{"formula": "orthorhombic In2Ga2P3As", "sg": "Pmm2", "xc": "r²SCAN", "average volume per atom [Å3/atom]": 23.5}
{"formula": "Ag3As", "sg": "P63/mmc", "xc": "PET-OMat-S (machine-learned potential)", "average volume per atom [Å3/atom]": 18.1}